A surface Al atom (bonded to 6 O; 0.7 Å below the adsorbate-free surface's top heavy atom) beside reacted SiMeCl3 (split into CH3Cl2Si (on Al and O) and Cl (on Al)) on bare α-Al2O3(0001) (coverage 0.73 per nm²) was studied in HSE06 ΔSCF on r²SCAN+rVV10 geometries (remark: its lab check passed, but had no case like this; its calibration, in a metal, may not carry over; other products may be lower), where its core-level Al 2p3/2 binding energy (from the vacuum level of the adsorbate-free surface, calibrated to one measured line) equals 78.73 eV.